Simulation summary

Within OFR2, a neutral Pd vacancy (8-fold site) in Pd4CuAl3 (P4/mmm) (32-atom cell) is found to have a density of electronic states g(E) within roughly 0.4 eV on either side of the Fermi level of 0.338 states/eV per atom.
Within WC, TaRuCoPt (Pmmm) is found to have a density of electronic states g(E) within roughly 0.4 eV on either side of the Fermi level of 0.766 states/eV per atom.
The (001) surface of HfNb2Mo8 (C2/m) (13.7 Å film) was studied in PBEsol, where its surface energy σ equals 3.35 J m-2.
Within r2SCAN, Sr2Ca2Pt2Pd (R3m) is found to have a volume per atom of 26.1 A^3/atom.
tetragonal Li₂CdSiTe₄ (I-42m) was studied in HSE06, where its theoretical VBM–CBM gap equals 2.12 eV.
tetragonal ZrNi₅Al₄ (P4/mmm) was studied in PET-OMat-S (machine-learned potential), where its bulk modulus equals 150 GPa.
orthorhombic Ta₃NbSe₈ (Imm2) was studied in r2SCAN+D3(BJ), where its density of electronic states g(E) within roughly 0.4 eV on either side of the Fermi level equals 0.620 states/eV per atom and its energy of mixing ΔE_mix (reference states: TaSe₂ and NbSe₂, both in space group P63/mmc) equals -2.543 meV/atom.
Within LDA, KCO2H (Cmcm) is found to have a volume per atom of 12.2 A^3/atom.
ZrTiNi2Ge2 (P-4m2) was studied in LDA, where its energy of mixing ΔE_mix (reference states: TiNiGe and ZrNiGe, both in space group F-43m) equals 20.66 meV/atom.
Within r2SCAN, W replacing Sc (WSc) in tetragonal SrScPt₂In (I-4m2) (1 in 5) is found to have a cell parameter a of 4.352 angstrom, a unit-cell edge length c of 11.91 angstrom, a ⟨d_NN⟩ (dopant site, 8-fold coordination) of 2.831 angstrom and a relative change in volume per atom of -1.393 %.
Nb replacing vanadium (Nb_V) (site 1 of 2) in monoclinic Zn₂V₃O₈ (C2/m) (1 in 6) was studied in HSE06, where its theoretical maximum bandgap in the neighbourhood of the Fermi energy equals 1.960 eV, its theoretical HOMO-LUMO gap equals 1.960 eV, its total spin moment m_s of the cell equals 2 Bohr magnetons and its largest local magnetic moment (spin contribution) equals 1.615 Bohr magnetons.
tetragonal Ta₂AlO₆ (P4₂/mnm) was studied in PBEsol (remark: without LO-TO splitting), where its highest optical phonon frequency at Γ equals 766 1/cm.
Within MS-B86bl, a neutral Al-on-Ru antisite in RuPtAl2 (P4/mmm) (32-atom cell) is found to have a density of electronic states g(E) within roughly 0.4 eV on either side of the Fermi level of 0.219 states/eV per atom.
Within r2SCAN+rVV10+SOC, the (11-20) facet of trigonal MgPb₂SSe₂ (P3m1) (10.2 Å film) (remark: doubtful: it includes the strain energy of another functional's geometry) is found to have a surface energy σ of 0.51 J m-2.
Within r2SCAN, Sb replacing P (SbP) (8-fold site) in tetragonal La₂ScRh₄P₃ (P-4m2) (1 in 12) is found to have a cell parameter a of 4.058 angstrom, a unit-cell edge length c of 10.92 angstrom, a ⟨d_NN⟩ (dopant site, 8-fold coordination) of 2.850 angstrom and a relative change in volume per atom of 1.704 %.
Within PBEsol, a neutral missing La atom (VLa) in tetragonal BaMg₂LaCo (P4/mmm) (30-atom cell) is found to have a density of electronic states g(E) within roughly 0.4 eV on either side of the Fermi level of 0.835 states/eV per atom.
Within LDA, As substituting for Sn in Zr3Sn (Pm-3m) (1 in 8) (remark: doubtful: it includes the strain energy of another functional's geometry) is found to have a substitution energy of -0.41 eV.
ZrRhAu (I4mm) was studied in HSE06, where its theoretical VBM–CBM gap equals 0.00 eV.
Within r2SCAN, Ag5In4 (P-1) is found to have a density of electronic states g(E) within roughly 0.4 eV on either side of the Fermi level of 0.318 states/eV per atom.
Within r2SCAN, orthorhombic Gd₂ZrO₅ (Cmcm) is found to have a total magnetic moment per atom of 1.75 μB per atom.
Within r2SCAN, the (0 1 0) facet of orthorhombic K₂AuCoO₄ (Amm2) (11.1 Å film) is found to have a total magnetic moment per atom of 0.25 μB per atom.
Within PBEsol, Ge replacing Ni (GeNi) in tetragonal FeNi₂S₄ (I4₁/amd) (1 in 8) is found to have a substitution energy of 0.90 eV.
Neutral Zn on the Mg site (ZnMg) in monoclinic SrMg₂Zn₉ (C2/m) (36-atom cell, from the pure elements) was studied in PBEsol, where its formation energy E_f equals 0.72 eV.
Within HSE06, the (1 0 0) facet of orthorhombic Cs₂SnBrI₃ (Immm) (11.5 Å film) is found to have a theoretical minimum direct band gap of 1.849 eV.